crystal & symmetry & method & VRH shear modulus G [GPa] & VRH Young's modulus [GPa] & second-order elastic constant C11 [GPa] & second-order elastic constant C12 [GPa] & second-order elastic constant C13 [GPa] & second-order elastic constant C33 [GPa] \\
\hline
LaO₆PbSb & P312, #149 & PET-MAD-S 1.6 (machine-learned potential) & 50.90 & 134.4 & 232.1 & 125.7 & 84.58 & 136.2 \\